DFT results

Au6PdBa2Si in R-3m by DFT-r2SCAN => a 6.664 angstrom, c lattice constant 18.80 angstrom, mass per unit volume 10.96 g/cm^3, avg. NN distance rNN 2.669 angstrom, shortest interatomic distance 2.426 angstrom
CrB-type ScSi, lead replacing scandium, 1/14 substitution by DFT-r2SCAN => a 4.044 angstrom, b 9.945 angstrom, c lattice constant 3.676 angstrom, mean distance between the dopant and its 7 nearest neighbours 3.003 angstrom, change in average atomic volume 2.180 %
CoSc2As in Amm2 by DFT-r2SCAN => a 3.883 angstrom, b 3.596 angstrom, c lattice constant 9.922 angstrom
GaAl3As4 in Pmm2, Be substituting for Al (site 1 of 2), 1 in 12 by DFT-r2SCAN => a 3.991 angstrom, b 7.982 angstrom, c lattice constant 5.644 angstrom, mean distance between the dopant and its 4 nearest neighbours 2.291 angstrom, change in average atomic volume -1.657 %
rocksalt PbSe in Fm-3m, calcium replacing lead, 1/16 substitution by DFT-r2SCAN => a 6.167 angstrom, mean distance between the dopant and its 6 nearest neighbours 3.018 angstrom, change in average atomic volume -0.540 %
AgRbO2 in Cmcm by DFT-HSE06 => a 4.721 angstrom, b 12.41 angstrom, c lattice constant 5.906 angstrom, mass per unit volume 4.324 g/cm^3, avg. NN distance rNN 2.191 angstrom, shortest interatomic distance 1.982 angstrom
MoCa2O5 in C2, strontium replacing calcium, 1/8 substitution by DFT-HSE06 => a 10.50 angstrom, b 4.403 angstrom, c lattice constant 6.441 angstrom, mean distance between the dopant and its 6 nearest neighbours 2.487 angstrom, change in average atomic volume 1.801 %
Ni9Co3Fe4 in R-3m by DFT-PBEsol => a 4.925 angstrom, c lattice constant 24.18 angstrom
ZnScGe in P6_3/mmc, antimony replacing germanium, 1/12 substitution by DFT-r2SCAN => a 4.117 angstrom, c lattice constant 14.69 angstrom, mean distance between the dopant and its 3 nearest neighbours 2.603 angstrom, change in average atomic volume 1.596 %
chalcopyrite MgGeP2, nitrogen replacing phosphorus, 1/16 substitution by DFT-HSE06 => a 5.710 angstrom, c lattice constant 10.37 angstrom, mean distance between the dopant and its 4 nearest neighbours 2.058 angstrom, change in average atomic volume -4.021 %
In3Cu2RhMg3 in P-62m by DFT-r2SCAN => a 7.638 angstrom, c lattice constant 3.197 angstrom, mass per unit volume 6.655 g/cm^3, avg. NN distance rNN 2.751 angstrom, shortest interatomic distance 2.633 angstrom
InPd7Sb2As2 in C2/m by DFT-r2SCAN => a 5.529 angstrom, b 5.529 angstrom, c lattice constant 15.45 angstrom
Nb4Ta2As3P3 in Cm, oxygen replacing phosphorus (next to 5 Nb and 1 Ta), 1/9 substitution by DFT-r2SCAN => a 12.04 angstrom, b 3.404 angstrom, c lattice constant 10.06 angstrom, mean distance between the dopant and its 6 nearest neighbours 2.502 angstrom, change in average atomic volume -1.200 %
Pb8S4Se3Te in P-1 by DFT-HSE06 => a 4.321 angstrom, b 7.482 angstrom, c lattice constant 14.99 angstrom
GaRh2Ta in P4/mmm by DFT-r2SCAN => a 2.883 angstrom, c lattice constant 6.993 angstrom
Zr6SiSb2 in P31m, niobium replacing zirconium (12-fold site), 1/18 substitution by DFT-r2SCAN => a 7.543 angstrom, c lattice constant 3.934 angstrom, mean distance between the dopant and its 12 nearest neighbours 3.079 angstrom, change in average atomic volume -0.904 %
SnPt3SeS7 in P1, nitrogen replacing sulfur (site 2 of 7), 1/28 substitution by r²SCAN+D3(BJ) => a 3.581 angstrom, b 6.191 angstrom, c lattice constant 11.36 angstrom, mean distance between the dopant and its 3 nearest neighbours 2.110 angstrom, change in average atomic volume -1.062 %
Ir4Cu in I4/m, Ag substituting for Cu, 1 in 8 by DFT-r2SCAN => a 6.024 angstrom, c lattice constant 3.821 angstrom, mean distance between the dopant and its 12 nearest neighbours 2.737 angstrom, change in average atomic volume 0.824 %
In2Sn3S7 in P21/m by DFT-r2SCAN => a 11.53 angstrom, b 3.793 angstrom, c lattice constant 13.23 angstrom
Al3Ga3InSb7 in Imm2 by DFT-r2SCAN => a 4.393 angstrom, b 4.395 angstrom, c lattice constant 43.47 angstrom
SnY2N in R-3m by DFT-r2SCAN => a 3.550 angstrom, c lattice constant 22.83 angstrom
Ga7InPSb7 in Cm, tin replacing gallium (site 6 of 7), 1/14 substitution by DFT-r2SCAN => a 28.32 angstrom, b 4.371 angstrom, c lattice constant 7.546 angstrom, mean distance between the dopant and its 4 nearest neighbours 2.821 angstrom, change in average atomic volume 2.458 %
Zn3Si3WO12 in R3, lithium replacing zinc, 1/6 substitution by DFT-HSE06 => a 10.99 angstrom, c lattice constant 7.411 angstrom, mean distance between the dopant and its 4 nearest neighbours 2.047 angstrom, change in average atomic volume 0.908 %
SrAuCuGe2 in I-4m2 by DFT-r2SCAN => a 4.377 angstrom, c lattice constant 10.43 angstrom, mass per unit volume 8.203 g/cm^3, avg. NN distance rNN 2.711 angstrom, shortest interatomic distance 2.540 angstrom